Computed values

Sr2Zn3CdO6 in C2, on the lattice of Ba2Zn3CdO6 / HSE / theoretical smallest valence-to-conduction band gap at the same k-point: 2.262 eV
LuCoIrGe2 in I-4m2 / GGA-PBEsol / cell volume per atom: 16.0 Å^3/atom
CaLa2SnO6 in R3, on the lattice of PbLa2SnO6 / HISS+SOC / theoretical smallest valence-to-conduction band gap at the same k-point: 5.899 eV
TiNi6P4 in P-6m2 / SevenNet-l3i5 (machine-learned potential) / G_VRH: 47.72 GPa / Hill-averaged Young's modulus: 132.8 GPa / elastic tensor component C11: 278.6 GPa / elastic tensor component C12: 176.1 GPa / elastic tensor component C13: 172.6 GPa / elastic tensor component C33: 248.7 GPa
infinite-layer CaCuO2, -0.75% uniaxial strain along [110] / GGA-PBEsol / cell volume per atom: 11.4 Å^3/atom
NbInO2 in R-3m / GGA-PBEsol / electronic density of states near the Fermi level (within about 0.2 eV): 0.459 states/eV per atom / average Fermi velocity: 4.984 10⁵ m/s
BaIrH6 in R-3m / r²SCAN+SOC / electronic density of states near the Fermi level (within about 0.2 eV): 0.131 states/eV per atom / maximum site-projected spin moment: 0.692 μ_B / largest orbital moment magnitude on any atom: 0.734 μ_B
CoAlRuCu in I4/mmm / PBEsol+SOC / electronic density of states near the Fermi level (within about 0.4 eV): 0.969 states/eV per atom / maximum site-projected spin moment: 1.287 μ_B / largest orbital moment magnitude on any atom: 0.064 μ_B
Ca2Cu4Se3S in Cm / GGA-PBEsol / theoretical electronic band gap: 0.76 eV
TaW2Ru in F-43m / LAK / electronic density of states near the Fermi level (within about 0.2 eV): 0.661 states/eV per atom
Sb2SnSe5 in P1 / rVV10 / G_VRH: 5.27 GPa / Hill-averaged Young's modulus: 14.07 GPa / Poisson's ratio (Hill): 0.334 / speed of sound (longitudinal, polycrystalline): 2.117 km/s / polycrystalline shear wave velocity: 1.056 km/s
ZnIn2S2Se2 in P1 / r²SCAN / cell volume per atom: 25.8 Å^3/atom
CaZnGe in P4/nmm / SCAN+rVV10 / cell volume per atom: 20.5 Å^3/atom
TiNbCu6 in P4/mmm / r²SCAN / mass per unit volume: 8.425 g/cm^3 / average nearest-neighbor distance ⟨dNN⟩: 2.547 Å / a-axis lattice constant: 4.170 Å / c-axis lattice parameter: 5.917 Å / Cu-site bond length averaged over the 12 nearest neighbours: 2.684 Å
Hf5TiFe4Ni2 in I4/mmm / GGA-PBEsol / cell volume per atom: 14.7 Å^3/atom
Ca2Pd2CoNiP4 in C222 / r²SCAN (remark: without LO-TO splitting) / maximum zone-center phonon frequency (no LO-TO splitting): 384 cm⁻¹
Rb3K3OSe2 in Fmm2 / r²SCAN / cell volume per atom: 31.3 Å^3/atom
TaMoRu3Pt3 in P-6m2 / r²SCAN / phonon-limited basal-plane resistivity at 300 K: 26.33 μΩ·cm / c-axis ρe-ph at 300 K: 17.67 μΩ·cm / e-ph coupling constant: 0.390 / mean free path le of conduction electrons at 300 K: 7.517 nm
Cu2HgBr2ClI in P1 / GGA-PBEsol / average electron effective mass: 0.17 m_e
h-TiAl2 / DFT-LDA (remark: without LO-TO splitting) / maximum zone-center phonon frequency (no LO-TO splitting): 364 cm⁻¹
RhLiCu4 in F-43m / HSE / formation enthalpy: 0.04 eV per atom
BaSrZnGe in Amm2 / GGA-PBEsol / lowest q = 0 optical phonon frequency ν_opt (minus sign if imaginary): 76.11 cm⁻¹
Cu2SiS3 in Cmc21, +2% uniaxial strain along [100] / SevenNet-l3i5 (machine-learned potential) / cell volume per atom: 17.9 Å^3/atom
Cu2Tl2STe3 in C2 / mBEEF / electronic density of states near the Fermi level (within about 0.2 eV): 0.091 states/eV per atom
CaIrSn in P4/nmm, +3% biaxial strain in the (001) plane / r²SCAN+SOC / electronic density of states near the Fermi level (within about 0.2 eV): 0.568 states/eV per atom / strain energy Es: 19.89 meV per atom / average in-plane stress (tensile positive): 4.392 GPa
NbMoGe2 in P3m1 / HSE / theoretical electronic band gap: 0.00 eV
Nb2Ti3Ir in R-3m, on the lattice of Zr2Ti3Ir / r²SCAN / electronic density of states near the Fermi level (within about 0.2 eV): 0.955 states/eV per atom
Ga2NSb in Pmc21, at 2 GPa / DFT-LDA / cell volume per atom: 17.9 Å^3/atom
AlB2P3 in P3m1, +1.5% uniaxial strain along [0001] / OFR2 / cell volume per atom: 14.6 Å^3/atom
SrZnSi in P63/mmc / GGA-PBEsol / lowest q = 0 optical phonon frequency ν_opt (minus sign if imaginary): 88.45 cm⁻¹
HfVTi2S8 in P3m1 / r²SCAN / theoretical electronic band gap: 0.00 eV
BaPt3Ge2 in P6/mmm / HSE (remark: doubtful) / electronic density of states near the Fermi level (within about 0.2 eV): 0.542 states/eV per atom